PBEsol gives a neutral nitrogen self-interstitial in Y4GaN3 [P6_3/mmc, No. 194] (cell size N_atoms = 48) a N(E) within ~0.4 eV of E_F of 0.293 states/eV per atom.
r2SCAN gives the (1 0 0) RuIn3 surface [Pnma, No. 62] (slab thickness = 10.9 Å) a surface energy γ of 1.25 J/m^2.